tetragonal ZnBe(CO3)2 (space group I-42d) | HSE | net spin moment: 0.00 μB/atom
orthorhombic scandium sesquichloride (space group Pbam) | r²SCAN | net spin moment: 0.00 μB/atom
tetragonal Tl4SiS4 (space group I-4) | GGA-PBE | net spin moment: 0.00 μB/atom
monoclinic barium thiocyanate (space group C2/c) | r²SCAN | net spin moment: 0.00 μB/atom
orthorhombic Ba5Gd2Te4Se4 (space group Cmmm) | r²SCAN+rVV10 | net spin moment: 0.00 μB/atom
cubic SrF2 (space group Fm-3m) | r²SCAN+rVV10 | net spin moment: 0.00 μB/atom
YGa3 (space group P63/mmc) | r²SCAN | net spin moment: 0.00 μB/atom
tetragonal Cu4SiS4 (space group I-42m) | HSE | net spin moment: 0.00 μB/atom
VNiSb2 (space group Pmma) | r²SCAN | net spin moment: 0.00 μB/atom
cubic KBaWMoO6 (space group F-43m) | r²SCAN+U | net spin moment: 0.00 μB/atom
Mo2BC (space group Cmcm) | r²SCAN | net spin moment: 0.00 μB/atom
tetragonal manganese(II) chloride (space group I-42d) | r²SCAN+U+rVV10 | net spin moment: 0.00 μB/atom